DFT results

Within r2SCAN+U, RuCoAgF$_{6}$ (P$\bar{3}$1c) is found to have a Bader partial charge averaged over Ag sites of 0.85 e, a Bader partial charge averaged over Co sites of 1.55 e, a Bader partial charge averaged over Ru sites of 1.79 e and a Bader partial charge averaged over F sites of -0.70 e.